DFT results

PtP2 (space group No. 205), same cell size and shape as PtAs2 by PBEsol → average nearest-neighbor distance 2.349 Å, mean bond length between the P site and its 4 nearest neighbours 2.452 Å
ordered In0.5Sc0.5BN2 (space group No. 121), same cell size and shape as InGaB2N4 by r²SCAN → average nearest-neighbor distance 1.738 Å, mean bond length between the Sc site and its 4 nearest neighbours 2.000 Å
Pb2Pt (space group No. 225), same cell size and shape as PtIn2 by r²SCAN → average nearest-neighbor distance 2.774 Å, mean bond length between the Pb site and its 4 nearest neighbours 2.774 Å
TaLuN2O (space group No. 46), same cell size and shape as LaTaN2O by PBEsol → average nearest-neighbor distance 2.080 Å, mean bond length between the Lu site and its 5 nearest neighbours 2.366 Å
Ni7Ag (space group No. 123), same cell size and shape as AgCu7 by r²SCAN → average nearest-neighbor distance 2.495 Å, mean bond length between the Ni site and its 12 nearest neighbours 2.565 Å
Al3P2As (space group No. 119), +1% biaxial strain parallel to (110), zero out-of-plane strain by PBEsol → average nearest-neighbor distance 2.405 Å, shortest Al–neighbor distance in the first coordination shell 2.395 Å, maximum first-shell Al–neighbour separation r_max 2.454 Å
SrGeAs2O8 (space group C2/m), on the lattice of BaGeAs2O8 by r²SCAN (remark: doubtful: two programs disagree under PBEsol) → average nearest-neighbor distance 1.783 Å
KMg4SbBi2 (space group No. 123), +2.4% strain along the [001] axis, no transverse cell relaxation by HSE06 → average nearest-neighbor distance 3.050 Å, shortest K–neighbor distance in the first coordination shell 4.033 Å, maximum first-shell K–neighbour separation r_max 4.742 Å
Si2CN4 (space group No. 41), [001], [100] shear strain component = +0.75% by r²SCAN → average nearest-neighbor distance 1.490 Å, shortest N–neighbor distance in the first coordination shell 1.202 Å, maximum first-shell N–neighbour separation r_max 1.730 Å
KSePS (space group No. 9), same cell size and shape as KSeAsS by PBEsol → average nearest-neighbor distance 2.384 Å, mean first-shell distance at the P site 2.049 Å
ordered Rb0.6Li0.4I (space group No. 71) by r²SCAN → average nearest-neighbor distance 3.199 Å, mean bond length between the Rb site and its 8 nearest neighbours 3.843 Å
BiCs4AsSb4 (space group No. 42), same cell size and shape as Fr4BiAsSb4 by r²SCAN → average nearest-neighbor distance 3.225 Å, mean first-shell distance at the Cs site 4.122 Å
ordered Ga0.5Al0.5BN2 (space group No. 8), -2.4% biaxial strain parallel to (100), zero out-of-plane strain by r²SCAN → average nearest-neighbor distance 1.644 Å, shortest N–neighbor distance in the first coordination shell 1.511 Å, maximum first-shell N–neighbour separation r_max 1.867 Å
Sb3GaN2As2 (space group No. 38), same cell size and shape as In3GaN2As2 by r²SCAN → average nearest-neighbor distance 2.236 Å, mean bond length between the Sb site and its 2 nearest neighbours 2.187 Å
InGeCrF6 (space group No. 143), +1.5% strain along the [11-20] axis, no transverse cell relaxation by rVV10 → average nearest-neighbor distance 2.012 Å
M'-TaGdO4, [010], [100] shear strain component = +4.5% by PBEsol → average nearest-neighbor distance 1.980 Å, shortest Gd–neighbor distance in the first coordination shell 2.304 Å, maximum first-shell Gd–neighbour separation r_max 2.542 Å